β-gallium sesquioxide, substitutional Mg on the Ga site neighboring substitutional Ca on the Ga site, in its lowest form at each charge | HSEsol (remark: the pair may not be bound; its two charges lie on unlike sites or axes; not checked against measurements) | acceptor level (0/−1) above Ev: 1.19 eV | pressure coefficient of the (0/-1) transition level relative to the valence band maximum: 3 meV/GPa | pressure coefficient of EC − ε(0/-1): 41 meV/GPa